formula	symmetry	case	theory	remark	result
HCOOH* → HCO* + OH* on the Ir(111) surface with 1.9 (EtCp) nm⁻² preadsorbed	-	surface cell area 1.61 nm²	r2SCAN+rVV10//rev-vdW-DF2	the same calculation in rev-vdW-DF2 missed its lab check on clean surfaces' barriers	ETS − EIS, with the adsorbed reactant as initial state 0.11 eV; reverse activation barrier from the separately adsorbed products 0.29 eV
gaseous Fe(OH)(Me-amd)	-	name: (N,N'-dimethylacetamidinato)(hydroxo)iron	binary-encounter-Bethe (BEB) theory on G0W0 levels//ωB97X-D3(BJ)	not checked against measurements	maximum total ionisation cross section by electron impact 21.4 Å²; peak position of the electron-impact ionization cross section 82 eV
bulk α (corundum, R-3c) Ga2O3	-	-	one-shot HSE06 on r2SCAN+rVV10 orbitals and geometries	not checked against measurements	energy relative to the bulk β (C2/m) phase 72.4 meV per cation
additional molybdenum atom in the amorphous Hf2Si2O5N2 matrix	-	charge state 0, averaged over cells	r2SCAN meta-GGA	not checked against measurements; a learned potential made the glass	activation barrier for moving 10 Å from the ground-state site 2.57 eV
ferroelectric orthorhombic HfO2	-	Al_Hf-Al_Hf pair, charge -1, spin 1/2, about C1 symmetry, nucleus: Al with 6 O at 1.86 to 2.03 Å, part of the defect, 1.86 Å from the atom with the most spin	r2SCAN on HSE06 geometries	this charge is never the stable one; the electron may be partly the host's own	²⁷Al CQ -6.26 MHz; N↑ − N↓ in the atom's Voronoi cell -0.009 electrons
bare r-TiO2(110) (rutile phase)	-	O atom (in C5HF6O2; bonded to C, and to Ti of the surface; one of 2 alike) of reacted hexafluoroacetylacetone (enol) (split into C5HF6O2 (on Ti) and H (on O)), coverage 0.87 × 10¹⁴ cm⁻²	r2SCAN on r2SCAN+rVV10 geometries	other products may be lower	atoms-in-molecules (AIM) charge on O in the ground state -1.21 e; net Bader charge of the core-ionized oxygen atom, core-hole charge included -0.74 e; adsorbate Bader electron gain in the core-hole state (overstates charge transfer) 0.23
a-InGaZnO (In:Ga:Zn = 1:1:4)	-	O atom (neighbours Zn at 1.91 Å (which has 4 O), Zn at 2.00 Å (4 O), Zn at 2.11 Å (4 O), In at 2.16 Å (6 O)), undefected host, quenched structure no. 5, broadening width 1 eV, energies corrected to reproduce the experimental peak in ZnO	r2SCAN with a full core hole	such values missed their lab check; a learned potential made the glass	E_onset (O K-edge, σ = 0.25 Mb) 532.19 eV; spectral centroid Ec of the oxygen K-edge absorption in the range 528 to 548 eV 538.50 eV; O K-edge XAS peak position (only peak) 534.4 eV
hydroxylated α-Al2O3(0001), with 15.3 bridging OH per nm²	-	band of the C-C stretch of CH bonded to two C and Ru (mixed with the bend of CH bonded to two C and Ru; the lower in wavenumber of 2 such; 2 modes per cell) at the reacting site after the step O-H* + Ru(EtCp)2 → O-Ru(EtCp)* + EtCpH, 1.4 nm² cell	rev-vdW-DF2	the product may have lower forms	mean bond length ⟨r⟩ of the stretching bonds 1.444 Å
cassiterite (SnO2)	-	point defect Al_Sn, total spin moment of 1 μB in the 0 charge state and 0 μB in the -1 charge state	DD-r2SCAN	-	ΔQ (0/-1) 2.92 amu^½ Å; largest atomic displacement between the 0 and -1 charge states 0.21 Å
3C-SiC	F-43m	point defect In_C, charge state +1, 2 unpaired electrons, free-carrier scattering neglected, defect concentration 1 × 10²⁰ cm⁻³	r2SCAN + T-matrix and Boltzmann transport	this method missed its lab check on dopants that give free carriers; the defect's scattering is probably a little low; leaves out scattering by the defect's spin or reorientation; may not be converged in the phonon mesh; rough, as its electronic state depends on the k-points	phonon thermal conductivity at 300 K with defect-induced force-constant changes but no mass difference 178 W/(m·K)
amorphous In-Zn-O with In:Zn = 5:1	-	H atom (neighbours Zn at 1.74 Å (which has 4 O), In at 2.00 Å (4 O); nearest O at 2.80 and 2.85 Å) at an O vacancy holding one H (charge +1; as H on metal; the missing O was bonded to 2 In and 1 Zn; nearest metals Zn at 1.9 Å, In at 2.2 Å, In at 2.5 Å, Zn at 3.2 Å and In at 3.2 Å)	r2SCAN meta-GGA	such values missed their lab check, which had only other elements; a learned potential made the glass	C_Q (e²qQ/h) of ²H 0.040 MHz; quadrupolar asymmetry parameter ηQ 0.57
Si0.5Ge0.5(100), with OH on each dimer's Si and H on its Ge, on alternate sides of the row	-	band of the Hf-O stretch of O bonded to Hf and Si (mixed with the motion of the slab's own bonds; one mode per cell) at the reacting site after the step O-H* + Hf(NMe2)4 → O-Hf(NMe2)3* + HNMe2, 1.2 nm² cell	rev-vdW-DF2	one random arrangement of the alloy; the product may have lower forms	mean bond length ⟨r⟩ of the stretching bonds 1.993 Å